DFT results

Task: estimate the r²SCAN+rVV10 result for FE Hf$_{0.5}$Zr$_{0.5}$O$_2$(111) (Pca2_1) between (111)-oriented platinum plates with no voltage across them (6 cation planes thick, ordered alloy, fcc Pt strained to fit the film, abrupt single-domain model, polarization counted from cubic fluorite, with 1/2 O removed for each outermost cation at its top interface, polarized toward the top interface, at the interface that the polarization points away from) (remark: not checked against measurements; an electrode reconstructed).
Answer: areal density of contacts from the film's Zr to the electrode's Pt 8.8 per nm², shortest length of contacts from the film's Zr to the electrode's Pt 3.11 Å and mean length of contacts from the film's Zr to the electrode's Pt 3.35 Å